DFT results

When Ga2Al2As3Sb (space group Pmm2, #25) is calculated with DFT (r2SCAN), the E_form is -0.4 eV/atom.
We ran DFT (PBE) on Zn2MgCdSe4 (space group P-42m, #111) and found that its E_form is -0.8 eV/atom.
We ran DFT (PBEsol) on YScO3 (space group Cm, #8) and found that its E_form is -3.5 eV/atom.
We ran DFT (PBE) on In5PAs2Sb2 (space group R3m, #160) and found that its E_form is -0.2 eV/atom.
We ran DFT (PBEsol) on HfGeSi2N4O2 (space group P1, #1) (remark: doubtful: it includes the strain energy of another functional's geometry) and found that its E_form is -1.5 eV/atom.
We ran DFT (r2SCAN) on ordered Zr0.5Ti0.5Si2 (space group Pmmn, #59) (remark: doubtful: it includes the strain energy of another functional's geometry) and found that its E_form is -0.6 eV/atom.
When GeSi3C3Sn (space group Cm, #8) is calculated with PET-MAD-S 1.6 (machine-learned potential), the E_form is 0.3 eV/atom.
We ran DFT (r2SCAN) on CrMo3N4 (space group P-3m1, #164) (remark: doubtful) and found that its E_form is -0.5 eV/atom.
When VNb2HfC4 (space group R3m, #160) is calculated with DFT (r2SCAN), the E_form is -0.7 eV/atom.
We ran MACE-MPA-0 (machine-learned potential) on TaLu3O7 (space group Cmcm, #63) and found that its E_form is -3.6 eV/atom.
When SnIn3Cu2Au2 (space group P3m1, #156) is calculated with r2SCAN+D3(BJ)-ATM+SOC (remark: doubtful: it includes the strain energy of another functional's geometry), the E_form is -0.1 eV/atom.
When SnCuAg2 (space group Pmm2, #25) is calculated with DFT (PBE), the E_form is 0.0 eV/atom.
When ordered Al0.5Ga0.5As (space group Cm, #8) is calculated with PET-MAD-S 1.6 (machine-learned potential), the E_form is -0.5 eV/atom.
When ordered In0.5Ga0.5P (space group P3m1, #156) is calculated with DFT (PBEsol), the E_form is -0.3 eV/atom.
When K3SbO4 (space group P2/c, #13) is calculated with DFT (PBEsol), the E_form is -1.6 eV/atom.
We ran r2SCAN+rVV10 on NiIrGeSi (space group Pmm2, #25) (remark: doubtful: it includes the strain energy of another functional's geometry) and found that its E_form is -0.4 eV/atom.